Calculated properties

Q: What does DD-RSH-CAM give for a vacant S site (Va_S) in Mg2ZnSeS2 [Cmc21, No. 36]?
A: The transition level above valence band (+2/0) is 2.55 eV, the transition level below conduction band (+2/0) is 2.14 eV, the transition level above valence band (0/-1) is 4.38 eV and the transition level below conduction band (0/-1) is 0.31 eV.

Q: What does DD-RSH-CAM give for substitutional W on the Nb site (W_Nb) in Mg4Nb2O9 [P-3c1, No. 165]?
A: The transition level above valence band (+1/0) is 4.95 eV, the transition level below conduction band (+1/0) is 1.88 eV, the transition level above valence band (0/-1) is 5.59 eV and the transition level below conduction band (0/-1) is 1.24 eV.

Task: estimate the DD-RSH-CAM result for substitutional Te on the Sb site (Te_Sb) in BaSbO(BO3) [Pnma, No. 62].
Answer: transition level above valence band (+1/-1) 3.74 eV, transition level below conduction band (+1/-1) 2.35 eV, transition level above valence band (-1/-3) 3.80 eV and transition level below conduction band (-1/-3) 2.29 eV

Q: What does r2SCAN with HSE06 band edges give for substitutional Si on the Al site (Si_Al) in Ca3AlN3 [P21/c, No. 14] (remark: further charges may be stable)?
A: The transition level above valence band (+1/-1) is 3.60 eV and the transition level below conduction band (+1/-1) is 0.04 eV.